An O atom (bonded to 2 In and 1 Ga; to 1 In, 1 Ga and 1 Zn without the defect; 3.63 Å from the defect) at an O vacancy (charge +2; the missing O was bonded to 2 In and 1 Ga; nearest metals Ga at 2.0 Å, In at 2.4 Å, Zn at 2.8 Å, Ga at 2.8 Å and In at 2.8 Å) in amorphous InGaZnO4 of low density (4.75 g/cm³) was studied in r2SCAN (remark: not checked against measurements; a learned potential made the glass; includes a lasting rearrangement of the glass; without the cell's charged background, about 0.2 eV higher per unit of positive charge; with the core hole its sign may differ), where its O 1s binding energy shift without final-state effects, relative to the O average in the defect-free film equals -0.40 eV and its initial-state O 1s core-level binding energy shift relative to the same atom in the defect-free structure equals -0.42 eV.
Within rev-vdW-DF2, loss of one H atom from adsorbed CH₃CH₂CH₂ to the surface, forming CH₃CHCH₂* and H*, on Si-terminated Mo₃Si(110) (remark: this method missed its lab check) is found to have an energy barrier for the surface reaction from the adsorbed initial state of 1.08 eV.
Within scalar-relativistic ωB97M-V, the isolated neutral Ar–Nb diatomic system (lowest electronic state found, relative to the separate atoms) (remark: not checked against measurements) is found to have an interaction energy at a separation of 2 Å of 2.465 eV, an interaction energy at a separation of 2.2 Å of 0.952 eV, an interaction energy at a separation of 2.4 Å of 0.337 eV, an interaction energy at a separation of 2.6 Å of 0.117 eV and an interaction energy at a separation of 2.8 Å of 0.052 eV.
The reaction NH3(g) → NH2* + H* (dissociative adsorption; NH2 goes to the Ga atom and H to the N atom) at two bonded surface atoms (bare Ga and bare N) on clean (112̄0) surface of GaN (1.14 nm² cell) was studied in r²SCAN+rVV10, where its zero-point energy correction to the activation energy from the adsorbed state equals -0.16 eV, its zero-point energy correction to the transition-state energy relative to the separated reactants equals -0.03 eV, its zero-point correction to E_ads before reaction equals 0.14 eV and its ΔZPE of reaction (separated reactants → product) equals 0.07 eV.
P21/c Hf₀.₅Zr₀.₅O₂ with 37.5% of the cations replaced by Ti (stress-free, one quasi-random Ti12Hf10Zr10O64 cell) was studied in LDA (remark: not checked against measurements), where its calculated VBM–CBM gap (counting any defect levels) equals 2.6 eV.
Within CCSD(T)//ωB97X-D3(BJ), the electron-impact fragmentation of SnF₃Br gas into the cation SnF₂Br⁺ and the atomic anion F⁻ (remark: not checked against measurements) is found to have a thermochemical onset at 0 K of 10.58 eV.
Within r2SCAN, the point defect Naᵢ in c-BN is found to have a shortest Na–B separation, defect charge +1 of 1.78 angstrom and a shortest Na–B separation, defect charge 0 of 1.79 angstrom.
the aqueous-phase reaction of H2O with Ge(GeH₃)(OH)₂-GeH₃ (Ge cluster model) that breaks the Ge-Ge bond (3 further explicit waters, in pure water, associative path) was studied in r²SCAN-D4/SMD//B3LYP-D4 (remark: this method missed its lab check; in ωB97M-V/SMD it lies below a neighboring minimum, so is no barrier from that side), where its Gibbs free energy difference ΔG at 25 °C of transition state 1 (Ge-O formation accompanied by H transfer) with respect to the sum of the isolated reactants equals 82.0 kJ mol⁻¹ and its Gibbs free energy change at 25 °C from the separated reactants to the third transition state (2 H transfers) equals 114.0 kJ mol⁻¹.
Within BEEF-vdW on rescaled rev-vdW-DF2 geometries, subsurface interstitial O under the Si-terminated MnP-type RhSi(011) surface (axes b < a < c, 1.3 O atoms/nm², most stable site 2.15 to 4.3 Å deep) (remark: the same calculation in rev-vdW-DF2 missed its lab check on pure metals; a whole plane shifted sideways, so it may depend on the slab's size) is found to have a ΔE_abs of O vs. gas-phase H₂O − H₂ (negative = exothermic) of 2.30 eV and an energy relative to the adsorbed state O* of 2.15 eV.
Within r2SCAN, O at the Σ5 (310)[001] symmetric tilt grain boundary in fcc Cu (one solute atom per 0.81 nm²) (remark: this method missed its lab check) is found to have a segregation energy at the most stable site, relative to an interstitial site in bulk Cu (negative = favorable segregation) of -1.06 eV.
the reaction CH₃CC* → CH₂CC* + H* on Ru/Si-terminated CsCl-type RuSi(110) was studied in rev-vdW-DF2 (remark: this method missed its lab check), where its energy barrier for the surface reaction from the adsorbed initial state equals 1.27 eV.
Within r²SCAN+rVV10, P21/c HfO₂ with 6.25% of the cations replaced by Al, charge-balanced by O vacancies at 1.56% site concentration (clamped to the polar phase's (001) plane at 0% biaxial strain, in its own lowest orientation, one quasi-random Hf30Al2O63 cell) is found to have a V/N_cation of 33.81 Å3 and a mean in-plane stress (tensile positive) of 0.0 GPa.
Within harmonic transition-state theory on optB88-vdW//rev-vdW-DF2, SiH₄* dissociation to SiH₃* + H* on Cl/Rh(111) with 7.0 Cl atoms/nm² (1.01 nm² cell) (remark: the same calculation in rev-vdW-DF2 missed its lab check on clean surfaces' barriers; an adsorbed state may be short-lived) is found to have a log₁₀(k_−1/s⁻¹), reverse step, per site with θ = 1 for each reacting adsorbate, T = 300 °C of 12.7.
Within HSE06 on r²SCAN geometries, an O atom (bonded to 1 In, 1 Ga and 2 Zn; 2.82 Å from the defect) at interstitial H (charge -1; as H on metal; nearest metals Zn at 1.7 Å, In at 2.0 Å, In at 2.6 Å, Zn at 3.0 Å and Ga at 3.1 Å) in amorphous In-Ga-Zn oxide (In:Ga:Zn = 5:1:6) (remark: such values missed their lab check; a learned potential made the glass; usually not the lowest form at this charge) is found to have a ¹⁷O quadrupole coupling C_Q (eQV_zz/h) of -3.04 MHz.
The reaction Si-CH3 + H2O → Si-OH + CH4 of one molecule with one Si-CH3 bond in non-crystalline SiC hydrogenated to 42 at.% H (cell formula Si₄₀C₄₄H₆₀) (lowest found in a search over such bonds) was studied in r²SCAN+rVV10 (remark: this method missed its lab check on reaction energies; the glass is a bond-switching model), where its reaction energy (relative to the gas-phase molecule and pristine glass, by-product in the gas phase, negative if exothermic) equals -1.37 eV.
Within scalar-relativistic PBE0, an isolated pair of neutral P and Ar atoms (lowest electronic state found, relative to the separate atoms) (remark: not checked against measurements) is found to have an interaction energy at a separation of 2.8 Å of 0.327 eV, an interaction energy at a separation of 3 Å of 0.169 eV, an interaction energy at a separation of 3.25 Å of 0.070 eV and an interaction energy at a separation of 3.5 Å of 0.025 eV.
Within r²SCAN+rVV10, a 6-atom Ru nanocluster on a single-layer 1T-HfS₂ nanosheet (unreacted with the surface) (remark: this method missed its lab check; a larger cell may hold a lower, longer shape; rests on an intact structure that is metastable against reacting with the surface; the flat form isn't level) is found to have an energy of the heaped or upright form less the flat-lying form of 0.04 eV.
Within r²SCAN+rVV10, monoclinic (P21/c) Hf₀.₅Zr₀.₅O₂ with Gd on 6.25% and Ce on 3.12% of cation sites and compensating vacancies on 1.56% of O sites (stress-free, one quasi-random Zr15Hf14Gd2CeO63 cell) is found to have an effective coordination number of cerium of 6.3, an average bond distance of Ce to its bonded neighbors of 2.255 angstrom, an effective coordination number of oxygen of 3.4 and an average bond distance of O to its bonded neighbors of 2.142 angstrom.
scission of surface-bound CH₃N(CH₂)CH₂ into surface-bound CH₃NCH₂ and CH₂ on the Al/Sc termination of Al₃Sc(111) was studied in harmonic transition-state theory on r²SCAN+rVV10//rev-vdW-DF2 (remark: the same calculation in rev-vdW-DF2 missed its lab check on barriers), where its decadic logarithm of the forward rate coefficient in s⁻¹ at 200 °C equals 1.2, its decadic logarithm of the forward rate coefficient in s⁻¹ at 300 °C equals 3.3, its decadic logarithm of the forward rate coefficient in s⁻¹ at 400 °C equals 4.8 and its log₁₀(k_−1/s⁻¹), reverse step, per site with θ = 1 for each reacting adsorbate, T = 300 °C equals -6.6.
Within HSE06 on r²SCAN geometries, an Sb atom inserted into amorphous Al₂O₃ (Fermi level at mid-gap) (remark: not checked against measurements; a learned potential made the glass) is found to have an energetically favoured charge state of 1 e.
Within HSE06 on r²SCAN geometries, an O atom (bonded to 3 In; 3.28 Å from the defect) at an O vacancy holding one H (charge +1; as H on metal; the missing O was bonded to 3 In; nearest metals In at 2.0 Å, In at 2.1 Å, In at 2.8 Å, In at 3.3 Å and In at 3.7 Å) in amorphous In-Zn-O with In:Zn = 2:1 (remark: such values missed their lab check; a learned potential made the glass) is found to have a ¹⁷O quadrupole coupling C_Q (eQV_zz/h) of 4.52 MHz.
Within r²SCAN ΔSCF on r²SCAN+rVV10 geometries, a surface Mo atom (bonded to 10 Mo, and to Al of the adsorbate; level with the adsorbate-free surface's top heavy atom; one of 2 alike) beside the adsorbed product of the step AlMe2* → AlMe* + Me* (earlier: AlMe3 monomer dissociates at its bond to Me) on clean Mo(110) surface (coverage 0.89 per nm²) (remark: its lab check passed, but had no case like this; the product may have lower forms) is found to have a Mo 3d5/2 binding energy (referenced to the Fermi level, calibrated to one measured line) of 227.53 eV, an E_B(Mo 3d5/2) − E_B(substrate Mo 3d5/2) of -0.37 eV, a Mo 3d5/2 initial-state shift vs. the substrate line of -0.33 eV and a Mo 3d5/2 final-state shift vs. the substrate line of -0.04 eV.
An O atom (bonded to 2 In and 1 Zn; 3.54 Å from the defect) at interstitial H (charge -1; as H on metal; nearest metals Zn at 1.8 Å, In at 1.8 Å, Zn at 3.0 Å, Ga at 3.0 Å and In at 3.0 Å) in amorphous indium gallium zinc oxide with an atomic ratio of In:Ga:Zn = 2:1:2 was studied in LAK on r²SCAN geometries (remark: such values missed their lab check; a learned potential made the glass; usually not the lowest form at this charge; includes a lasting rearrangement of the glass), where its ¹⁷O quadrupole coupling C_Q (eQV_zz/h) equals 5.47 MHz.
the gas-phase ligand exchange Ir(MeCp)(chd) + Al(CH3)3 → Ir(CH3)(chd) + Al(MeCp)(CH3)2 (chd: 1,3-cyclohexadiene) was studied in PBE0-D3(BJ)//ωB97X-D3(BJ) (remark: not checked against measurements), where its enthalpy of reaction at 298 K equals 175.3 kJ mol⁻¹.
wurtzite Al0.83Sc0.17N with Gd on 8.33% of the cation sites (stress-free, one quasi-random Al36Sc8Gd4N48 cell, single domain) was studied in r²SCAN+rVV10 (remark: not checked against measurements), where its elastic tensor component C11 equals 306 GPa, its elastic tensor component C12 equals 148 GPa, its elastic tensor component C13 equals 124 GPa, its elastic tensor component C33 equals 254 GPa and its elastic tensor component C44 equals 96 GPa.
Within LAK on r²SCAN geometries, a Ga atom (bonded to 5 O at 1.87 to 1.96 Å) in amorphous In-Ga-O with In:Ga = 1:2 (defect-free, quenched sample 2) (remark: such values missed their lab check; a learned potential made the glass) is found to have a nuclear quadrupole coupling constant C_Q of ⁷¹Ga of -10.9 MHz.
the surface reaction CH₂NC(CH₃)NC(ads) + O(ads) → CHNC(CH₃)NC(ads) + OH(ads) on Ru(101̄5) was studied in r²SCAN+rVV10//rev-vdW-DF2 (remark: not checked against measurements), where its ΔE of reaction with adsorbates at infinite separation equals 0.14 eV.
The reaction OctSH → C8H17S* + H* (by S-H scission, opening one of the surface's Si-O bonds; OctSH = 1-octanethiol) on methylated amorphous SiO2 (a model of SiOCH), with 2.8 Si-CH3 and 1.4 OH per nm² (2.90 nm² cell) was studied in r²SCAN+rVV10 (remark: not checked against measurements; one patch of a glass that a learned potential made; the slab may have a lower form), where its energy change of reaction from isolated reactants to adsorbed products equals -0.59 eV.
Within r²SCAN+rVV10//rev-vdW-DF2, an atomic Br adlayer on the Si/Ti-terminated C54-TiSi₂(131) surface (a < b < c) (1.11 nm² cell) (remark: not checked against measurements) is found to have a mean formation energy per adsorbate at 8.1 per nm², against Br₂(g) of -1.96 eV and a mean formation energy per adsorbate at 9.0 per nm², against Br₂(g) of -1.77 eV.
An In atom (neighbours O at 2.01, 2.08, 2.23 and 2.31 Å; H at 1.84 Å; nearest metal Ga at 3.10 Å; 1.84 Å from the defect) at an O vacancy holding two H (charge +2; as one H on metal and a hydroxyl; the missing O was bonded to 3 In; nearest metals In at 2.0 Å, In at 2.2 Å, In at 2.2 Å, Ga at 3.0 Å and Zn at 3.1 Å) in amorphous In-Ga-Zn oxide (In:Ga:Zn = 4:2:3) was studied in r²SCAN ΔSCF (remark: not checked against measurements; a learned potential made the glass; without the cell's charged background, about 0.2 eV higher per unit of positive charge), where its indium 3d core-level binding energy minus its mean value in the film without defects equals 0.42 eV.
Within B2GP-PLYP-D3(BJ)//ωB97X-D3(BJ), electron-impact dissociative attachment of BH₂(NCO) gas forming BH(NCO) and H⁻ (remark: not checked against measurements) is found to have a thermochemical onset at 0 K of 3.79 eV.
the gas-phase reaction Ge(OiPr)4 → GeH(OiPr)3 + Me2CO was studied in PBE0-D3(BJ) (remark: not checked against measurements), where its ΔH‡ (298 K), one step equals 231.5 kJ mol⁻¹ and its one-step activation entropy at 298 K and 1 bar equals -7 J/(mol K).